Calculated properties

a C dangling bond (backed by three Si) near the interface of SiO2 on the polar faces of 4H-SiC (0.8 Å into the 4H-SiC from interface 2, the C face, (000-1), of 4H-SiC against SiO2, total charge 0, reaction: C• + HF → C-F + H) was studied in r2SCAN + transition-state theory with a kT/h prefactor (remark: one path at one site in one model; not checked against measurements), where its log10 of the zero-point-corrected forward rate per second (at 125 °C) equals -18.5, its log10 of the zero-point-corrected forward rate per second (at 400 °C) equals -5.4, its log10 of the zero-point-corrected reverse rate per second (at 125 °C) equals 3.4 and its log10 of the zero-point-corrected reverse rate per second (at 400 °C) equals 7.5. Within HISS + transition-state theory with a kT/h prefactor, V_O near the a-SiO<sub>2</sub>/a-InGaZnO<sub>4</sub> interface (6.4 Å into the amorphous InGaZnO4 from interface 1, total charge +1, reaction: H in the O vacancy → the vacancy + H on a nearby anion) (remark: one path at one site in one model; not checked against measurements) is found to have a log10 of the zero-point-corrected forward rate per second (at 125 °C) of -3.1, a log10 of the zero-point-corrected forward rate per second (at 400 °C) of 3.7, a log10 of the zero-point-corrected reverse rate per second (at 125 °C) of 1.2 and a log10 of the zero-point-corrected reverse rate per second (at 400 °C) of 6.2. a regular Si-Si bond near the interface of nitrided SiO2 on Si(001) (1.2 Å into the Si from interface 1, total charge 0, reaction: Si-Si + H2O → Si-OH + H-Si) was studied in HSE06 + transition-state theory with a kT/h prefactor (remark: one path at one site in one model; not checked against measurements), where its log10 of the zero-point-corrected forward rate per second (at 125 °C) equals -12.0, its log10 of the zero-point-corrected forward rate per second (at 400 °C) equals -1.6, its log10 of the zero-point-corrected reverse rate per second (at 125 °C) equals -4.8 and its log10 of the zero-point-corrected reverse rate per second (at 400 °C) equals 2.7. Within RPBE + transition-state theory with a kT/h prefactor, a near-interface Si dangling bond with one Si–Si and two Si–O back bonds in a stack of SiO<sub>2</sub> on Si<sub>0.75</sub>Ge<sub>0.25</sub>(110) coherently strained to Si (1.4 Å into the amorphous SiO2 from interface 1, total charge 0, reaction: Si• + HF → Si-F + H) (remark: one path at one site in one model; not checked against measurements) is found to have a log10 of the zero-point-corrected forward rate per second (at 125 °C) of 6.2, a log10 of the zero-point-corrected forward rate per second (at 400 °C) of 9.1, a log10 of the zero-point-corrected reverse rate per second (at 125 °C) of -7.8 and a log10 of the zero-point-corrected reverse rate per second (at 400 °C) of 0.9.